Computed values

- orthorhombic Cs2AgAs (Cmcm), neutral Ag vacancy, 32-atom supercell, referenced to the pure elements: r2SCAN formation energy E_f 1.31 eV
- VPt8 (I4/mmm): PET-OMat-S (machine-learned potential) lowest Γ-point phonon frequency excluding acoustic modes (imaginary reported as negative) 88.74 cm⁻¹